Ca12Al14O33 [I-4] / r2SCAN + SOC / valence-band spin-splitting energy 0.00 meV / CB spin splitting 0.00 meV
La3IrGa3Ge2 [P-62m] / r²SCAN (remark: metallic, and in good metals electrons carry most of the heat) / Pugh ratio (K/G) 1.92 / v_l 4.10 km s⁻¹ / transverse acoustic velocity 2.27 km s⁻¹ / mean sound speed 2.53 km s⁻¹ / θ_Debye 267 K / minimum lattice contribution to the thermal conductivity 0.60 W/m-K
Sc6Rh5Ag [Immm] / r²SCAN / reflectance at a wavelength of 450 nm 30 % / reflectance at a wavelength of 550 nm 43 % / reflectance at a wavelength of 633 nm 56 % / reflectance at a wavelength of 650 nm 57 %
NaTaO2 [P63/mmc] / r²SCAN / mean atomic volume 10.8 Å^3/atom